| compound | case | method | remark | result |
|---|---|---|---|---|
| (101) face of α-cristobalite (SiO₂) bearing 4.9 single silanols (≡Si–OH) per square nanometre | reaction O-ZnMe* + NH3 → O-Zn(NH2)* + CH4 (co-reactant's ligand exchange; following O-H* + ZnMe2 → O-ZnMe* + CH4; the grafted Zn is bonded to one O of the surface), 1.63 nm² cell | HSE06-D3(BJ)//r2SCAN+rVV10 | r2SCAN+rVV10 missed its lab check on barriers | activation barrier (from the adsorbed state) 1.06 eV; transition-state energy (relative to the separated reactants) 0.14 eV; reverse barrier (from an intermediate) 1.38 eV; overall barrier (largest rise from any state to a later one, desorption included) 1.06 eV |
| fluorinated α-Al₂O₃ (0001) surface with an F coverage of 10.2 nm⁻² | ligand transfer F* + BCl3 → Cl* + BFCl2, which hands Cl to a top Al atom (originally bonded to 2 O and 2 F), 1.37 nm² cell | rev-vdW-DF2//r2SCAN+rVV10 | r2SCAN+rVV10 missed its lab check on barriers; a lower path may exist; the starting site has a lower form | activation barrier (from the adsorbed state) 0.06 eV; transition-state energy (relative to the separated reactants) -0.26 eV; reverse barrier (from the adsorbed products) 0.29 eV |
| β-Si3N4(0001) with 6.0 NH2 and 6.0 NH per nm² | reaction N-H* + B(NMe2)3 → N-B(NMe2)2* + HNMe2 (first ligand exchange), 1.50 nm² cell | r2SCAN+rVV10 | this method missed its lab check on barriers | activation barrier (from the adsorbed state) 2.13 eV; transition-state energy (relative to the separated reactants) 1.33 eV; reverse barrier (from the adsorbed products) 1.75 eV; overall barrier (largest rise from any state to a later one, desorption included) 2.13 eV |
| hydroxylated m-HfO₂(1̄11) with 2.3 terminal and 2.3 bridging OH per nm² | reaction O-H* + O-Mg(OH)* → (O)2Mg* + H2O (condensation; following O-H* + MgCp2 → O-Mg(C5H5)* + CpH and then O-Mg(C5H5)* + H2O → O-Mg(OH)* + CpH; the grafted Mg is bonded to two O and one OH of the surface), 1.31 nm² cell | HSE06-D3(BJ)//r2SCAN+rVV10 | not checked against measurements | activation barrier 1.44 eV; reverse barrier (from the adsorbed products) 0.04 eV; overall barrier (largest rise from any state to a later one, desorption included) 2.67 eV |
| diamond(111) with one H on each top C atom | etch step (*C)3CH + NF2(g) → (*C)3C• + NHF2(g) (NF2• taking H), 0.88 nm² cell | rev-vdW-DF2//r2SCAN+rVV10 | r2SCAN+rVV10 missed its lab check on barriers; a state is metallic, and so sensitive to the k-mesh; semilocal DFT tends to lower or remove radicals' barriers | activation barrier (from the adsorbed state) 0.82 eV; overall barrier (largest rise from any state to a later one, desorption included) 1.28 eV |
| slab of Si(110) whose top-layer atoms are each capped with one H | etch step H2O2(g) → H2O (near the surface, with no covalent bond to it) + O (on the site's own Si and its neighbour Si), with the surface's Si-Si (the named bond) parted (the first reaction of H2O2 near the Si-Si chain bond of (*Si)(*SiH)Si(OH)2; once the site has reacted with 1 H2O), 1.25 nm² cell | HSE06-D3(BJ)//r2SCAN+rVV10 with a CCSD(T) cluster correction | r2SCAN+rVV10 missed its lab check on barriers; another bond may react more easily | activation barrier (from the adsorbed state) 1.06 eV; transition-state energy (relative to the separated reactants) 0.54 eV; reverse barrier 6.29 eV |
| otherwise H-covered Ge(001)-2×1 | reaction Ga(C2H5)2* → GaH(C2H5)* + C2H4(g) (β-hydride elimination; the group's β H atom goes to the Ga atom that bore the alkyl) at the two atoms of one dimer (Ge-Ga(C2H5)2 and Ge-H), 2.56 nm² cell | ωB97M-V//r2SCAN+rVV10 with a CCSD(T) cluster correction | not checked against measurements | activation barrier 1.53 eV; reverse barrier (from the adsorbed products) 0.65 eV; overall barrier (largest rise from any state to a later one, desorption included) 1.53 eV |
| a-HfF₄ | ligand transfer F* + HBr → Br* + HF, which hands Br to a top Hf atom (originally bonded to 6 F), 1.39 nm² cell | HSE06-D3(BJ)//r2SCAN+rVV10 | r2SCAN+rVV10 missed its lab check on barriers; one site of one small amorphous model | activation barrier (from the adsorbed state) 0.42 eV; transition-state energy (relative to the separated reactants) -0.06 eV; reverse barrier (from the adsorbed products) 0.31 eV; overall barrier (largest rise from any state to a later one, desorption included) 0.53 eV |
| sphalerite-type ZnS(110) with one H₂S per topmost Zn, of which one third are split into SH and H | etch step *Zn + *SH + HF(g) + H2O(g) → *Zn-F + H2O(g) + H2S(g) (HF turning SH into H2S, with H2O as the proton's relay), 1.22 nm² cell | r2SCAN+rVV10 | not checked against measurements; a lower path may exist; the reference surface relaxed to a lower form | activation barrier (from the adsorbed state) 1.10 eV; transition-state energy (relative to the separated reactants) -0.10 eV |
| bare NiO(100) | ligand transfer O* + CCl4 → O-CCl3* + Cl*, which hands Cl to a top Ni atom (originally bonded to 5 O), 1.38 nm² cell | rev-vdW-DF2//r2SCAN+rVV10 | not checked against measurements; a spin crossing wasn't calculated; its electronic state is in doubt; other bonds change too | activation barrier (from an intermediate) 1.51 eV; transition-state energy (relative to the separated reactants) -0.14 eV; reverse barrier 2.54 eV; overall barrier (largest rise from any state to a later one) 1.51 eV |
| clean InAs (110) | reaction Bi(CH3)3(g) → Bi(CH3)2* + CH3* (dissociative adsorption; Bi(CH3)2 goes to the As atom and CH3 to the In atom) at two bonded surface atoms (bare In and bare As), 1.57 nm² cell | rev-vdW-DF2//r2SCAN+rVV10 | r2SCAN+rVV10 missed its lab check on barriers; a higher saddle may lie on the way; a lower path may exist | activation barrier (from the adsorbed state) 1.33 eV; transition-state energy (relative to the separated reactants) 0.65 eV; reverse barrier 1.67 eV; overall barrier (largest rise from any state to a later one) 1.33 eV |
| 4H-SiC(112̄0) (rest of the surface covered with H) | reaction SiCl3CH3(g) → SiCl2CH3* + Cl* (dissociative adsorption; SiCl2CH3 goes to the C atom and Cl to the Si atom) at two bonded surface atoms (bare Si and bare C), 1.07 nm² cell | HSE06-D3(BJ)//r2SCAN+rVV10 with a ωB97M-V cluster correction | r2SCAN+rVV10 missed its lab check on barriers | activation barrier (from the adsorbed state) 0.51 eV; transition-state energy (relative to the separated reactants) -0.26 eV; reverse barrier 1.45 eV; overall barrier (largest rise from any state to a later one) 0.51 eV |
| amorphous Zn2SiO4 | reaction Si-O + NH3 → Si-NH2 + H-O of one molecule with one Si-O bond, mean over 3 typical bonds | rev-vdW-DF2 on r2SCAN+rVV10 geometries | barely checked against measurements; a learned potential made the glass; probably about 0.2 eV too low, to judge by coupled cluster on molecules; the search is unsure in glasses with a metal; at some sites the attacked bond doesn't fully break; includes the molecule's move from another atom, where it may react more easily; at some sites a higher saddle may lie on the way | activation barrier (from the molecule's lowest state beside the bond) 1.53 eV |
| clean (111) surface of Pt | reaction Et* + H* → C2H6 (ligand's removal by adsorbed hydrogen; following C2H6 → Et* + H*), 1.07 nm² cell | r2SCAN+rVV10 | not checked against measurements; its electronic state is in doubt | activation barrier 0.86 eV; reverse barrier (from the adsorbed products) 0.56 eV |
| ScF₃(100), fivefold site | ligand transfer F* + TiCl4 → Cl* + TiFCl3, which hands Cl to a top Sc atom (originally bonded to 5 F), 1.62 nm² cell | r2SCAN+rVV10 | this method missed its lab check on barriers; a higher saddle may lie on the way; a lower path may exist | activation barrier (from the adsorbed state) 0.79 eV; transition-state energy (relative to the separated reactants) -0.94 eV; reverse barrier (from an intermediate) 0.03 eV |
| otherwise clean InN(101̄0) surface | reaction C2H5* + H* → C2H6(g) (recombinative desorption) at two bonded surface atoms (In-C2H5 and N-H), 1.61 nm² cell | r2SCAN+rVV10 | this method missed its lab check on barriers | activation barrier 2.38 eV; reverse barrier (from the adsorbed products) 1.09 eV |
| bare Cu(111) | reaction Pt(MeCp)Me3 → Pt(MeCp)Me2* + Me* (dissociative adsorption), 0.88 nm² cell | r2SCAN+rVV10 | this method missed its lab check on barriers; a higher saddle may lie on the way; crowded by its periodic images | activation barrier (from the adsorbed state) 0.12 eV; transition-state energy (relative to the separated reactants) -0.89 eV; overall barrier (largest rise from any state to a later one) 0.12 eV |
| GaAs (111)B (clean, 2x2 reconstruction) | reaction HCl(g) → Cl* + H* (dissociative adsorption) at two atoms of one trimer (bare As and bare As), 1.66 nm² cell | ωB97M-V//r2SCAN+rVV10 | r2SCAN+rVV10 missed its lab check on barriers; a lower path may exist | activation barrier (from the adsorbed state) 1.59 eV; transition-state energy (relative to the separated reactants) 1.31 eV; reverse barrier 0.10 eV |
| In₂O₃ (amorphous) | reaction In-O + NH3 → In-NH2 + H-O of one molecule with one In-O bond, at one 2.24 Å bond picked as typical, with the attacked In bonded to 6 O, and the leaving O to 4 In at angles of 99°, 100° and 103° to the bond | r2SCAN+rVV10 | barely checked against measurements; a learned potential made the glass; other bonds change too; probably about 0.2 eV too low, to judge by coupled cluster on molecules; the search is unsure in glasses with a metal; includes the molecule's move from another atom, where it may react more easily; the attacked bond doesn't fully break | activation barrier (from the molecule's lowest state beside the bond) 0.92 eV |
| clean GaN (101̄0) | reaction N2H4(g) → N2H3* + H* (dissociative adsorption; N2H3 goes to the Ga atom and H to the N atom) at two top atoms that face each other across a trough (bare Ga and bare N), 1.32 nm² cell | rev-vdW-DF2//r2SCAN+rVV10 | r2SCAN+rVV10 missed its lab check on barriers | activation barrier (from the adsorbed state) 0.12 eV; transition-state energy (relative to the separated reactants) -1.88 eV; reverse barrier 0.51 eV |
| LaF₃ (0001) surface | ligand transfer F* + HfCl4 → Cl* + HfFCl3, which hands Cl to a top La atom (originally bonded to 9 F), 1.33 nm² cell | r2SCAN+rVV10 | this method missed its lab check on barriers; a higher saddle may lie on the way; a lower path may exist | activation barrier (from the adsorbed state) 0.56 eV; transition-state energy (relative to the separated reactants) -1.49 eV; reverse barrier (from the adsorbed products) 0.66 eV; overall barrier (largest rise from any state to a later one, desorption included) 1.81 eV |